First-principles data

According to ωB97M-V/SMD//B3LYP-D4, the oxidation of the Cd–Te bond in the CdTe cluster model Cd(OH)(H₂O)₂-TeH by H₂O₂ in aqueous solution (stepwise oxidation mechanism, 3 additional explicit waters, etchant concentration 1 mol/L) (remark: this method missed its lab check; a structure keeps a stray imaginary mode; includes the metal's uptake of water; the metal may hold too few waters) has a Gibbs energy of the seventh transition state relative to the separated reactants (Cd-O forms and Cd-Te breaks, 25 °C) of -153.2 kJ/mol and a Gibbs energy of the product complex relative to the separated reactants (25 °C) of -168.2 kJ/mol.